Within TASK, a V_As–H complex near the interface of Al₂O₃ with As-terminated In₀.₅Ga₀.₅As(001) (distance from interface 1 1.1 Å, within In₀.₅Ga₀.₅As, upper (001) face ending in As and adjoining Al₂O₃) (remark: one site in one model; one charge is only metastable; its depth differs with its charge; the same calculation in HSE06 missed its lab check) is found to have a transition level above valence band of In0.5Ga0.5As (+1/0) of 0.90 eV.